DFT results

LDA predicts that a sheet of tetradymite-type Sb2SeTe2 in R-3m (2 layers) has an electron affinity of 4.44 eV.

BLYP gives a niobium-for-titanium substitution in LiLaTi₂O₆ in Pmm2, no. 25 (1 in 8) (remark: doubtful: the moment doesn't fit the electron count, so bands are partly filled on this k-mesh) a net spin moment of the cell of 0.511 μB and a largest spin moment on one atom of 0.074 μB.

r2SCAN predicts that As substituting for Ge in Si2CGe in P3m1 (1 in 9) has a substitution energy of 0.04 eV.

PBEsol predicts that a cobalt-for-silicon substitution (next to 1 Ge and 3 Si) in GeSi₂ in P3̄m1, no. 164 (under -1.2% of biaxial strain in the (0001) plane ({111} on the underlying cubic axes), 1 in 36) has a lattice constant a of 3.854 Å, a lattice constant c of 9.572 Å, a mean distance from the doped site to its 4 nearest neighbours of 2.202 Å and a change in volume per atom of -0.133 %.

PBE+D3(BJ) gives a two-dimensional structure of TiVS₄ in P2/m, no. 10 (1 layer) (remark: doubtful) a spin polarisation near the Fermi level of 26.04 % and a largest spin moment on one atom of 0.437 μB.

WC+SOC predicts that CsScCl₃ in Pm3̄m, no. 221 has a density of states within about 0.4 eV of the Fermi level of 0.494 states/eV per atom.

PBE predicts that CdInAlO₄ in Imma, no. 74 has a formation energy of -1.91 eV/atom.

r2SCAN gives Mg₂Mn₃O₈ in C2/m, no. 12 a density of 4.338 g/cm³, a mean distance to the nearest neighbour of 1.901 Å, a lattice constant a of 10.11 Å, a lattice constant b of 5.678 Å, a lattice constant c of 4.809 Å and a β of the conventional cell of 108.9 °.